- HfZrSn2O8 (space group P222, #16): SevenNet-0 (machine-learned potential) E_f -2.49 eV per atom
- Mg2ZnHgSeTe3 (space group Aem2, #39): PW91 (remark: doubtful: it includes the strain energy of another functional's geometry) E_f -0.67 eV per atom
- TiSiC2 (space group R3m, #160): DFT-PBEsol E_f -0.09 eV per atom
- Pd2GeSi (space group Pmn2_1, #31): DFT-PBE (remark: doubtful: it includes the strain energy of another functional's geometry) E_f -0.48 eV per atom
- InGa3N4 (space group P-43m): PW91 (remark: doubtful: it includes the strain energy of another functional's geometry) E_f -0.31 eV per atom
- Pb3S2Se (space group P-3m1, #164): TPSS (remark: doubtful: it includes the strain energy of another functional's geometry) E_f -0.58 eV per atom
- ZrWMo2Se2Te6 (space group Pm, #6): PET-OMat-S (machine-learned potential) (remark: doubtful: it includes the strain energy of another functional's geometry) E_f -0.41 eV per atom
- MgZn2Cd3O6 (space group Cm, #8): SevenNet-0 (machine-learned potential) E_f -1.43 eV per atom
- InGaAl2S6 (space group R3, #146): DFT-PBE E_f -0.77 eV per atom
- Sc2InAlGaN5 (space group Cm, #8): r²SCAN+D3(BJ) (remark: doubtful: it includes the strain energy of another functional's geometry) E_f -1.16 eV per atom
- TaNbN2 (space group P-6m2, #187): DFT-PBE (remark: doubtful: it includes the strain energy of another functional's geometry) E_f -1.24 eV per atom
- CoNi2Si6 (space group I4/mmm, #139): DFT-PBEsol E_f -0.53 eV per atom
- ZnO: PW91 E_f -1.51 eV per atom [experiment: formation enthalpy -350.46 kJ/mol (single crystal, 298.15 K, calorimetry)]
- Li3PSe2S2 (space group Fmm2, #42): DFT (LDA) E_f -0.90 eV per atom
- orthorhombic WTe2: PET-MAD-S 1.6 (machine-learned potential) (remark: doubtful: it includes the strain energy of another functional's geometry) E_f -0.09 eV per atom [experiment: formation enthalpy -38 kJ/mol (single crystal, 298.15 K, fluorine combustion calorimetry)]
- MgZnSn6O8, sheet: MACE-MPA-0+D3(BJ) (machine-learned potential) E_f -1.43 eV per atom
- Ga2Al3Sb5 (space group C2, #5): PW91 (remark: doubtful: it includes the strain energy of another functional's geometry) E_f -0.19 eV per atom
- MgSc2Ga2 (space group P4/mbm, #127): DFT (LDA) (remark: doubtful: it includes the strain energy of another functional's geometry) E_f -0.56 eV per atom
- LuGe2NbO8 (space group I-4m2, #119): DFT-PBE E_f -2.27 eV per atom
- 1T'-TaTe2 (space group C2/m): DFT-PBEsol E_f -0.39 eV per atom
- In2NAs (space group P3m1, #156): DFT-PBEsol E_f 0.12 eV per atom
- ZrNF (space group F-43m): SevenNet-0+D3(BJ) (machine-learned potential) E_f -2.29 eV per atom
- InSc3O6 (space group R3, #146): DFT (LDA) (remark: doubtful: it includes the strain energy of another functional's geometry) E_f -3.37 eV per atom
- Ru9Hg3BC2 (space group P-3m1, #164): MS2 (remark: doubtful: it includes the strain energy of another functional's geometry) E_f 0.38 eV per atom
- α-NiS: PET-OMat-S (machine-learned potential) E_f -0.28 eV per atom [experiment: formation enthalpy -0.481 eV/atom (NiAs type, 298 K)]
- Na4SSe (space group P4/mmm): DFT (r2SCAN) E_f -1.28 eV per atom
- TlI (space group Cmcm): rev-vdW-DF2 E_f -0.86 eV per atom [experiment: formation enthalpy -123.8 kJ/mol (298 K)]
- Mn3Cu2AuSn2 (space group Pm, #6): MACE-MPA-0 (machine-learned potential) E_f 0.06 eV per atom
- WMoS2Se2 (space group Cm, #8): MS2 (remark: doubtful: it includes the strain energy of another functional's geometry) E_f -0.73 eV per atom
- SnGeSb2Te5 (space group Cm, #8): DFT-PBE (remark: doubtful: it includes the strain energy of another functional's geometry) E_f -0.09 eV per atom
- Ga7AlSb2PAs5 (space group Pm, #6): DFT-PBEsol E_f -0.26 eV per atom
- CdGa2S4 (space group Ama2, #40): PET-MAD-S 1.6 (machine-learned potential) E_f -0.82 eV per atom